Ba2CuO3 (Immm); vdW-DF3-opt1; electronic density of states near the Fermi level (within about 0.4 eV) 0.123 states/eV per atom
rhombohedral NaMoCl6 (R-3), neutral point defect Cl_i, cell size N_atoms = 32; SCAN; electronic density of states near the Fermi level (within about 0.4 eV) 0.302 states/eV per atom; spin polarisation in the vicinity of the Fermi level 93.14 %; M_tot per cell 3 μB; highest spin moment of any atom 0.959 μB
orthorhombic TiTa2NiAl8 (Fmmm); SOGGA; electronic density of states near the Fermi level (within about 0.4 eV) 0.500 states/eV per atom
tetragonal IrO2 (P42/mnm), point defect Pd_Ir, 1/8 substitution; r²SCAN; electronic density of states near the Fermi level (within about 0.4 eV) 0.504 states/eV per atom
tetragonal MoCo3Si5 (I-4m2), point defect Ir_Co (next to 8 Si), 1/12 substitution; N12; electronic density of states near the Fermi level (within about 0.4 eV) 0.318 states/eV per atom
V3AlC2 (P63/mmc), neutral V-on-Al antisite, 48-atom cell; HSE06; electronic density of states near the Fermi level (within about 0.4 eV) 0.372 states/eV per atom
tetragonal Y2Ni4CuP3 (P-4m2), neutral point defect v_Y, cell size N_atoms = 40; r2SCAN+rVV10; electronic density of states near the Fermi level (within about 0.4 eV) 0.518 states/eV per atom
L21 FeCo2Ga, point defect Cu_Fe, 1/8 substitution; r²SCAN; electronic density of states near the Fermi level (within about 0.4 eV) 0.510 states/eV per atom; spin polarisation in the vicinity of the Fermi level -29.85 %; M_tot per cell 39.28 μB; highest spin moment of any atom 2.981 μB
tetragonal YSc2Al (P4/mmm), neutral point defect v_Al, cell size N_atoms = 32; LDA+SOC; electronic density of states near the Fermi level (within about 0.4 eV) 1.294 states/eV per atom
hexagonal Ni3InSn2 (P6/mmm), neutral point defect v_In, cell size N_atoms = 36; r²SCAN; electronic density of states near the Fermi level (within about 0.4 eV) 0.465 states/eV per atom
La4NP2Bi (Cmcm), neutral La vacancy (next to 2 N), 32-atom cell; r²SCAN; electronic density of states near the Fermi level (within about 0.4 eV) 0.196 states/eV per atom
rhombohedral MgScSe2 (R3m), point defect P_Se (site 1 of 2), 1/14 substitution; r2SCAN+SOC; electronic density of states near the Fermi level (within about 0.4 eV) 0.501 states/eV per atom
orthorhombic Ti4AlN2O (Amm2); HSE06; electronic density of states near the Fermi level (within about 0.4 eV) 0.367 states/eV per atom
rhombohedral Sc2SbTe (R-3m); HSE06; electronic density of states near the Fermi level (within about 0.4 eV) 0.427 states/eV per atom
orthorhombic HfZrAu10Ag4 (Cmmm); vdW-DF-cx; electronic density of states near the Fermi level (within about 0.4 eV) 0.366 states/eV per atom
tetragonal Ti2Ta5 (I4/mmm); PBEsol; electronic density of states near the Fermi level (within about 0.4 eV) 1.536 states/eV per atom
cubic LaYPdCu (F-43m), point defect Ag_Cu, 1/8 substitution; optPBE-vdW; electronic density of states near the Fermi level (within about 0.4 eV) 0.807 states/eV per atom
tetragonal Ti5Se4 (I4/m), point defect La_Ti (7-fold site), x_La = 6.67%; r2SCAN+SOC; electronic density of states near the Fermi level (within about 0.4 eV) 0.757 states/eV per atom
hexagonal MoVS2Se2 (P-6m2); r²SCAN; electronic density of states near the Fermi level (within about 0.4 eV) 0.303 states/eV per atom; spin polarisation in the vicinity of the Fermi level -23.01 %; highest spin moment of any atom 1.000 μB
Ni2Cu7 (P-62m), Pd substituting for Cu (13-fold site), 4.76% Pd; optB88-vdW; electronic density of states near the Fermi level (within about 0.4 eV) 0.683 states/eV per atom
tetragonal YNiB4 (I4/mmm); PBEsol; electronic density of states near the Fermi level (within about 0.4 eV) 0.257 states/eV per atom
spinel Mg2VO4, point defect Fe_V, 1/4 substitution; r2SCAN+SOC; electronic density of states near the Fermi level (within about 0.4 eV) 0.255 states/eV per atom; M_tot per cell 6.998 μB; highest spin moment of any atom 4.043 μB; maximum absolute local orbital moment 0.016 μB
rhombohedral SnGe5Si8 (R3m), neutral point defect Ge_i, cell size N_atoms = 42; vdW-DF2; electronic density of states near the Fermi level (within about 0.4 eV) 0.130 states/eV per atom
Pd8SnAs2 (P-1); HSE06; electronic density of states near the Fermi level (within about 0.4 eV) 0.286 states/eV per atom